DFT results

We ran r²SCAN on triclinic Bi25GaO39 [No. 1] and found that its magnetic moment is 0.00 μB per atom.
We ran r2SCANh on triclinic Sn24Ge7O37(SO3) [No. 1] and found that its computed energy gap including spin-orbit interaction is 2.62 eV, its ρ is 5.53 g/cm^3 and its decomposition energy ΔEd (compound minus competing phases) is 153 meV/atom.